DFT results

Heusler LiIrGa2
functional: LAK
remark: not checked against measurements
G/A (ballistic) across (001): 0.893 ×10¹⁵ S/m²
G/A (ballistic) across (110): 0.882 ×10¹⁵ S/m²
G/A (ballistic) across (111): 0.886 ×10¹⁵ S/m²
orientation-averaged ballistic conductance per unit area: 0.889 ×10¹⁵ S/m²

Pd2Al (Pnma), r2SCAN structure, axes b < a < c
functional: GGA-PBEsol
G/A (ballistic) across (001): 0.632 ×10¹⁵ S/m²
G/A (ballistic) across (100): 0.442 ×10¹⁵ S/m²
G/A (ballistic) across (010): 0.597 ×10¹⁵ S/m²
G/A (ballistic) across (110): 0.550 ×10¹⁵ S/m²
G/A (ballistic) across (101): 0.504 ×10¹⁵ S/m²
G/A (ballistic) across (011): 0.639 ×10¹⁵ S/m²

PdSe (P4_2/m, #84), r2SCAN structure
functional: GGA-PBEsol
remark: its Fermi surface is small, so slight doping could change this greatly; it has a gap, or nearly one, in some functional, so may be no metal
G/A (ballistic) across (001): 0.0308 ×10¹⁵ S/m²
G/A (ballistic) across (100): 0.0284 ×10¹⁵ S/m²
G/A (ballistic) across (110): 0.0287 ×10¹⁵ S/m²
G/A (ballistic) across (101): 0.0287 ×10¹⁵ S/m²
G/A (ballistic) across (111): 0.0285 ×10¹⁵ S/m²

Cu2Cd Laves phase (P6_3/mmc, #194), r2SCAN structure
functional: GGA-PBEsol
G/A (ballistic) across (0001): 0.713 ×10¹⁵ S/m²
G/A (ballistic) across (10-10): 0.809 ×10¹⁵ S/m²
G/A (ballistic) across (11-20): 0.836 ×10¹⁵ S/m²
G/A (ballistic) across (10-11): 0.798 ×10¹⁵ S/m²